According to r2SCAN+U, GaCoLa2O6 in R-3 has a shear modulus of 73 GPa and a Young's modulus of 196 GPa.
At the r2SCAN level, Na3LaS3 in I4132 shows a shear modulus of 13.8 GPa and a Young's modulus of 34.3 GPa.
At the r2SCAN+rVV10 level, ScI3Cl6 in R-3 shows a shear modulus of 7 GPa and a Young's modulus of 18.5 GPa.
At the r2SCAN level, AgAsF6 (silver hexafluoroarsenate) in R-3 (nonmagnetic calculation) shows a shear modulus of 7 GPa and a Young's modulus of 17 GPa.
At the r2SCAN level, RbHTe in P-3m1 shows a shear modulus of 4 GPa and a Young's modulus of 10.6 GPa.
At the r2SCAN level, CdPd2Y in Fm-3m shows a shear modulus of 26 GPa and a Young's modulus of 72 GPa.
At the r2SCAN level, Ti3NaN4 in Pmmm shows a shear modulus of 174 GPa and a Young's modulus of 420 GPa.
At the r2SCAN level, Dy4TiS6 in C2/m shows a shear modulus of 47 GPa and a Young's modulus of 116 GPa.